First-principles data

Crystal  Symmetry  Case  lab value  Functional  Remark  Result
La2OTe2  Ibam, orthorhombic  at a temperature of 300 K  -  r2SCAN+rVV10  -  intragrain lattice thermal conductivity along a for a grain size of 100 nm 1.4 W m-1 K-1; lattice contribution to the thermal conductivity along b within one grain of size 100 nm 1.2 W m-1 K-1; lattice thermal conductivity along the c axis within a single 100 nm grain 2.7 W m-1 K-1
CdAg2GeS4  I-42m, tetragonal  -  -  r2SCAN  -  effective LO phonon energy ħω_LO 31 meV
cubic CaF2  -  -  zone-centre LO phonon 482 cm⁻¹  r2SCAN  -  frequency of the strongest IR mode 262 1/cm; IIR of the strongest band 824 km/mol; ΣI_IR 824 km/mol; highest polar LO phonon frequency 475 1/cm
AuF  P21/m, monoclinic  electrons in the conduction band  -  HSE06 with spin–orbit coupling  -  max. power factor/τ (T = 300 K) 17 ×10¹⁰ W/(m K² s); max. power factor/τ (T = 600 K) 48 ×10¹⁰ W/(m K² s); max. power factor/τ (T = 900 K) 74 ×10¹⁰ W/(m K² s)
kaolinite (Al2Si2O9H4)  -  -  density 2.65 g/cm³ (kaolinite, given as specific gravity)  r2SCAN+rVV10  -  convex hull distance ΔE_hull 10 meV atom⁻¹; cohesive energy Ec 5.53 eV per atom; volumetric mass density 2.65 g/cm3
spinel CdFe2O4  Fd-3m  at 600 K  -  r2SCAN+U  -  phonon frequency at 50% of cumulative κ_lat (grain size 100 nm) 74 1/cm; phonon frequency at 90% of cumulative κ_lat (grain size 100 nm) 229 1/cm
Sr5As4  Cmce  -  -  r2SCAN+rVV10  -  1D u_rms(Sr) at 0 K 0.045 Å; 1D u_rms(As) at 0 K 0.045 Å
BaSc2F8  C2/m  at 300 K  -  r2SCAN  -  intragrain lattice thermal conductivity along a for a grain size of 100 nm 2.9 W m-1 K-1; lattice contribution to the thermal conductivity along b within one grain of size 100 nm 2.3 W m-1 K-1; lattice thermal conductivity along the c axis within a single 100 nm grain 3.1 W m-1 K-1
CsAgUTe3  Cmcm  at 300 K  -  r2SCAN+rVV10  -  lattice contribution to the thermal conductivity parallel to a 1.7 W m-1 K-1; κL,b 0.55 W m-1 K-1; κL along c 1.6 W m-1 K-1
AgPtF5  C2/c  electrons  -  r2SCAN with spin–orbit coupling  The undoped crystal's own electrons and holes change the coefficient by 10 μV/K or more up to 10¹⁹ per cm³ at 600 K and up to 10²⁰ at 900 K, and the second set's often at heavier doping and lower temperature too. Those values hang on the gap, and on giving electrons and holes the same relaxation time. r2SCAN usually makes a gap too narrow. HSE06 gives these bands a gap of 1.82 eV  thermoelectric power at room temperature and a carrier density of 1e+18 cm⁻³ -740 μV/K; thermoelectric power at room temperature and a carrier density of 1e+19 cm⁻³ -542 μV/K; thermoelectric power at room temperature and a carrier density of 1e+20 cm⁻³ -344 μV/K; thermoelectric power at room temperature and a carrier density of 1e+21 cm⁻³ -146 μV/K
Ta6Mg3O11  P-3m1, trigonal  electrons in the conduction band  -  r2SCAN with spin–orbit coupling  The undoped crystal's own electrons and holes change the coefficient by 10 μV/K or more up to 10¹⁹ per cm³ at 600 K and up to 10²⁰ at 900 K, and the second set's often at heavier doping and lower temperature too. Those values hang on the gap, and on giving electrons and holes the same relaxation time. r2SCAN usually makes a gap too narrow. HSE06 gives these bands a gap of 1.17 eV  thermoelectric power at 600 K and a carrier density of 1e+18 cm⁻³ -217 μV/K; thermoelectric power at 600 K and a carrier density of 1e+19 cm⁻³ -472 μV/K; thermoelectric power at 600 K and a carrier density of 1e+20 cm⁻³ -314 μV/K; thermoelectric power at 600 K and a carrier density of 1e+21 cm⁻³ -120 μV/K
Ti2SnO6  P-31m  holes  -  r2SCAN with spin–orbit coupling  -  thermoelectric power at 900 K and a carrier density of 1e+18 cm⁻³ 824 μV/K; thermoelectric power at 900 K and a carrier density of 1e+19 cm⁻³ 625 μV/K; thermoelectric power at 900 K and a carrier density of 1e+20 cm⁻³ 428 μV/K; thermoelectric power at 900 K and a carrier density of 1e+21 cm⁻³ 239 μV/K
Cu2ZrTeSeS  C2/m  -  -  r2SCAN with spin–orbit coupling  The undoped crystal's own electrons and holes change the coefficient by 10 μV/K or more up to 10¹⁹ per cm³ at 600 K and up to 10¹⁹ at 900 K, and the second set's often at heavier doping and lower temperature too. Those values hang on the gap, and on giving electrons and holes the same relaxation time. r2SCAN usually makes a gap too narrow. HSE06 gives these bands a gap of 0.70 eV  intrinsic carrier density at room temperature 6.6e+16 cm^-3; intrinsic carrier density at 600 K 3.1e+18 cm^-3; intrinsic carrier density at 900 K 1.5e+19 cm^-3
PdSe6Br2  P-1, triclinic  -  -  r2SCAN+rVV10  -  mean on-site force constant Φii of Pd 179 N/m; mean on-site force constant Φii of Se 130 N/m; mean on-site force constant Φii of Br 63 N/m
SmK2P2S7  C2, monoclinic  -  -  r2SCAN+rVV10 and r2SCAN  -  frequency of the strongest IR mode 581 1/cm; IIR of the strongest band 638 km/mol; ΣI_IR 3311 km/mol; highest polar LO phonon frequency 648 1/cm
TeO3  P6322, hexagonal  -  -  r2SCAN  -  max. thickness-shear k² 2.2 %; highest e31,f under substrate clamping 1.16 C/m²; maximum thin-film energy harvesting figure of merit 13.5 GPa
ordered Mg0.5Cd0.25Zn0.25O  I-42m, tetragonal  electrons in the conduction band  -  r2SCAN with spin–orbit coupling  -  max. power factor/τ (T = 300 K) 2.2 ×10¹⁰ W/(m K² s); max. power factor/τ (T = 600 K) 6.0 ×10¹⁰ W/(m K² s); max. power factor/τ (T = 900 K) 11 ×10¹⁰ W/(m K² s)
Hf3SiO8  I-42m, tetragonal  -  -  r2SCAN  -  E_coh (SOC) 7.35 eV per atom
SnHfMg2O6  R3, rhombohedral  -  -  r2SCAN  -  static dielectric constant κ 13
GaAlSb2  R3m  holes  -  r2SCAN with spin–orbit coupling  The undoped crystal's own electrons and holes change the coefficient by 10 μV/K or more up to 10¹⁸ per cm³ at 600 K and up to 10¹⁹ at 900 K, and the second set's often at heavier doping and lower temperature too. Those values hang on the gap, and on giving electrons and holes the same relaxation time. r2SCAN usually makes a gap too narrow. HSE06 gives these bands a gap of 0.81 eV  max. power factor/τ (T = 300 K) 4.7 ×10¹⁰ W/(m K² s); max. power factor/τ (T = 600 K) 16 ×10¹⁰ W/(m K² s); max. power factor/τ (T = 900 K) 33 ×10¹⁰ W/(m K² s)
Na3GaF6  P21/c  -  -  r2SCAN  -  root mean square displacement (RMSD) of Na along the crystallographic a axis at 298 K 0.124 Å; rms displacement of Na along the b axis at 298 K 0.114 Å; root-mean-square displacement of sodium along the c axis at 298 K 0.138 Å; root mean square displacement (RMSD) of Ga along the crystallographic a axis at 298 K 0.087 Å; rms displacement of Ga along the b axis at 298 K 0.082 Å; root-mean-square displacement of gallium along the c axis at 298 K 0.088 Å
PrSF  P4/nmm, tetragonal  mobile holes (h⁺)  -  HSE06  -  thermoelectric power at 600 K and a carrier density of 1e+18 cm⁻³ 657 μV/K; thermoelectric power at 600 K and a carrier density of 1e+19 cm⁻³ 459 μV/K; thermoelectric power at 600 K and a carrier density of 1e+20 cm⁻³ 264 μV/K; thermoelectric power at 600 K and a carrier density of 1e+21 cm⁻³ 105 μV/K
RbCuBr3  I4/mmm  -  -  r2SCAN+rVV10  -  mean on-site force constant Φii of Rb 19 N/m; mean on-site force constant Φii of Cu 100 N/m; mean on-site force constant Φii of Br 54 N/m
AlSb  P42/mnm, tetragonal  at a temperature of 600 K  -  r2SCAN+rVV10  -  phonon frequency at 50% of cumulative κ_lat (grain size 100 nm) 61 1/cm; phonon frequency at 90% of cumulative κ_lat (grain size 100 nm) 109 1/cm
Ba3NiSb2O9  P63/mmc  at 300 K  -  r2SCAN+U  -  upper cut-off frequency enclosing 50% of the integrated spectral thermal conductivity κ(ω) 60 1/cm; upper cut-off frequency enclosing 90% of the integrated spectral thermal conductivity κ(ω) 279 1/cm
Rb4Mg3H10  Cmce  electrons  -  r2SCAN with spin–orbit coupling  -  (S²σ/τ)_max at room temperature subject to abs(S) ≥ 100 μV/K 7.1 ×10¹⁰ W/(m K² s)
AuBaSeF  Cmme, orthorhombic  at a temperature of 300 K  -  r2SCAN  -  median mean free path of heat-carrying phonons 17 nm; median vg of heat-carrying phonons 1.4 km s⁻¹; median lifetime of heat-carrying phonons 12 ps
ScIn2VO6  R3  at 600 K  -  r2SCAN+U  -  upper cut-off frequency enclosing 50% of the integrated spectral thermal conductivity κ(ω) 69 1/cm; upper cut-off frequency enclosing 90% of the integrated spectral thermal conductivity κ(ω) 221 1/cm
X2-Sc2SiO5  -  -  -  r2SCAN  -  cv at 298 K 0.697 J g⁻¹ K⁻¹
Na2CdPO4F  Pnma, orthorhombic  -  -  r2SCAN  -  static dielectric constant κ 7
ordered Ga1.75Al0.25O3  P-1, triclinic  -  -  r2SCAN  -  cv at 298 K 0.507 J g⁻¹ K⁻¹
VMnMg2O6  P1, triclinic  -  -  HSE06  -  ε∞ 5.63; refractive index 2.37; birefringence magnitude 0.171; normal-incidence reflectivity from ε∞ 0.166; electronic polarizability αe 14.4 Å³ per formula unit